Computed values

With r2SCAN+rVV10, we obtain for a surface Ir atom (bonded to 9 Ir, and to Si of the adsorbate; 0.1 Å above the adsorbate-free surface's top heavy atom; one of 3 alike) beside reacted Si2Cl6 (split into Cl2Si (on Ir), Cl3Si (on Ir) and Cl (on Ir)) on clean Ir(111) surface (adsorbed at an areal density of 0.98/nm²) (remark: other products may be lower) a shortest bond length Ir-Ir of 2.64 Å, a longest bond length Ir-Ir of 2.79 Å and a bond length Ir-Si (to the adsorbate) of 2.30 Å.